Computed values

The point defect Au_{Ni}^{×} in HfNi4Au (No. 216) (supercell size: 24 atoms, reference: pure elements) was studied in HSE (remark: doubtful: it includes the strain energy of another functional's geometry), where its E_form equals 0.63 eV.
The point defect Ag_{Mg} in MgYCuP2 (No. 156) (substitution level 1/9) was studied in DFT-LDA (remark: doubtful: it includes the strain energy of another functional's geometry), where its ΔE_sub equals 1.41 eV.
Within GGA-PBEsol, the (001) surface plane of Ti2Pd5 (No. 15) (10.6 Å thick film) is found to have an electronic density of states near the Fermi level (within about 0.2 eV) of 0.730 states/eV per atom.
Within OFR2, HfTi2In (No. 123) is found to have an electronic density of states near the Fermi level (within about 0.4 eV) of 1.192 states/eV per atom.
ordered YTe0.125Se0.125S0.75 (No. 71) was studied in DFT-LDA (remark: doubtful: it includes the strain energy of another functional's geometry), where its enthalpy of formation equals -2.22 eV per atom.
Within r²SCAN+SOC, the point defect v_{Mg}^{×} (site 1 of 3) in Mg2ZrPt3 (No. 164) (36 atoms per supercell) is found to have an electronic density of states near the Fermi level (within about 0.4 eV) of 0.484 states/eV per atom.
The point defect Fe_{Co} (site 1 of 2) in Y5Co2Si (No. 69) (substitution level 1/8) was studied in r²SCAN (remark: doubtful: the cells may be in different spin or electronic states, so their differences needn't come from the stated change), where its ΔE_sub equals -0.29 eV.
Within vdW-DF3-opt1, the (100) surface plane of MoPt2 (No. 71) (5.5 Å thick film) is found to have an electron work function of 5.29 eV.
Ta5Mo2 (C2/m) was studied in r²SCAN, where its minimum nearest-neighbour distance equals 2.721 angstrom.
Within PET-MAD-S 1.6 (machine-learned potential), Cu3AgPb2Te6 (P1) is found to have a volume of 31.1 Å³/atom.
Within r²SCAN, the (110) surface of BiAsSe (Pnma) (5.2 Å film) is found to have an ionisation energy of 4.43 eV.
The point defect Va_{V}^{×} (8-fold site) in V4Mo3Fe (No. 123) (supercell size: 32 atoms, reference: pure elements) was studied in r²SCAN (remark: doubtful), where its E_form equals 3.90 eV.
Within r²SCAN+D3(BJ)-ATM, a neutral S vacancy (site 4 of 5) in Hf2Sn3S10 (P-3m1) (45-atom cell, from the pure elements) is found to have an E_form of 1.94 eV.
Within HSE, the (110) surface plane of La6Co2N (No. 12) (11.2 Å thick film) is found to have an electron work function of 2.49 eV.
Within r²SCAN, the (100) surface plane of Y4AsTe3 (No. 139) (6.0 Å thick film) is found to have an electron work function of 3.18 eV.
Within r²SCAN, a vanadium-on-Ta substitution in TaO2F (No. 46) (substitution level 1/8) (remark: doubtful: it includes the strain energy of another functional's geometry) is found to have a ΔE_sub of 2.61 eV.
Within HSE, the point defect v_{Cu}^{×} in MgZr4Cu (No. 123) (supercell size: 24 atoms, reference: pure elements) (remark: doubtful: it includes the strain energy of another functional's geometry) is found to have an E_form of 1.08 eV.
The (11-20) surface plane of SrHOBr (No. 186) (10.4 Å thick film) was studied in SevenNet-0 (machine-learned potential), where its surface energy per unit area equals 0.36 J/m².
The (010) surface plane of Pd4BiAs3 (No. 44) (6.0 Å thick film) was studied in TM (remark: doubtful: it includes the strain energy of another functional's geometry), where its surface energy per unit area equals 1.34 J/m².
Within r²SCAN, the (100) surface plane of ordered In0.8Ga0.2As0.2Sb0.8 (No. 44) (9.0 Å thick film) is found to have an average distance from each atom to its closest neighbor of 2.720 angstrom, a film thickness measured between the outermost atomic centers of 7.711 angstrom and a minimum nearest-neighbour distance of 2.611 angstrom.
The (10-10) surface of Ca2MgS3 (P-3m1) (10.1 Å film) was studied in r²SCAN+rVV10, where its ionisation energy equals 5.27 eV.
ZnBi2O6 (No. 162) was studied in SevenNet-0 (machine-learned potential), where its volume equals 13.4 Å³/atom.
The point defect Ni_{Cu} in IrCuZn6 (No. 25) (substitution level 1/4) was studied in r²SCAN, where its a-axis length equals 4.255 angstrom, its b equals 5.282 angstrom, its length of lattice vector c equals 4.762 angstrom, its average nearest-neighbor distance at the 12-coordinate dopant site equals 2.630 angstrom and its ΔV_atom/V_atom equals -0.505 %.
CaP2O4H4 (No. 15) was studied in DD-RSH-CAM, where its calculated maximum gap around the Fermi energy equals 9.658 eV and its calculated HOMO-LUMO gap equals 9.658 eV.